{"formula": "NbPtGe (11-20)", "sg": "#187", "case": "thickness t = 12.9 Å", "xc": "r2SCAN", "surface energy σ [J/m2]": 1.58}